DFT results

1. wurtzite aluminum nitride [P6_3mc, No. 186], C incorporated on the N sublattice adjacent to Ga incorporated on the Al sublattice, charge 0, spin 1/2, about C1 symmetry, nucleus: Al with 3 N at 1.87 to 1.89 Å and 1 C at 2.04 Å, 2.04 Å from the atom with the most spin: hybrid DFT (HSE06) (remark: the isotropic part lacks core polarization) isotropic component of the aluminum-27 hyperfine interaction 55.2 MHz, ²⁷Al anisotropic hyperfine constant b (A∥ = a + 2b) 18.9 MHz
2. alpha-alumina, Ga incorporated on the Al sublattice adjacent to Hf incorporated on the Al sublattice, charge 0, spin 1/2, about C3 symmetry, nucleus: Al with 6 O at 1.80 to 2.00 Å, 3.79 Å from the atom with the most spin, mean of 3 alike: DD-PBE0 on HSE06 geometries (remark: this charge is never the stable one; the isotropic part lacks core polarization) isotropic component of the aluminum-27 hyperfine interaction 10.7 MHz, ²⁷Al anisotropic hyperfine constant b (A∥ = a + 2b) 0.79 MHz